First-principles data

1. corundum (aluminum oxide), Zr_Al–Zr_Al, most stable configuration of each charge state: HSE (remark: the supercell may bias an open shell's anisotropy; not checked against measurements) biaxial strain coefficient of the formation energy ((001) plane, tensile strain positive) in charge state -1, Fermi energy at the valence-band maximum -700 meV/%, minimum ∂E_form/∂ε over orientations, uniaxial tension along [100] with lateral relaxation, charge state -1, Fermi level at Ev -288 meV/%, max ∂E_form/∂ε for [100] uniaxial stress, tension positive, maximum taken over orientations, charge state q = -1, εF = VBM -221 meV/%